DFT (PBEsol) run on orthorhombic MgSiN2, neutral V_Mg center, 32-atom cell finished: total spin magnetic moment of the cell = 2 μ_B, largest atomic spin magnetic moment = 0.279 μ_B
DFT (PBE) run on Na2Zn [No. 140] finished: volume per atom = 27.4 A^3/atom
PET-OMAD-S (machine-learned potential) run on SnPbPBr [No. 10] finished: volume per atom = 27.4 A^3/atom
optB88-vdW run on SbGaSe2Te [No. 160], sheet, 3 layers finished: total density of states (TDOS) at EF = 0.145 states/eV per atom
DFT (PBE) run on TiPt2Te2Se4, sheet (remark: doubtful) finished: VBM depth below vacuum = 4.64 eV
rev-vdW-DF2 run on NbWSe4 [No. 187], neutral W_Nb center, 24-atom cell finished: average displacement of first-nearest-neighbor atoms away from the defect site = -0.040 angstrom, maximum change in position of a host atom = 0.081 angstrom
WC run on WGe2 [No. 139], (001) slab, 12.3 Å film finished: E_vac − EF = 4.53 eV
DFT-LDA run on ordered In0.2Ga0.8As [No. 44], (100) slab, 6.2 Å film finished: VBM depth below vacuum = 5.06 eV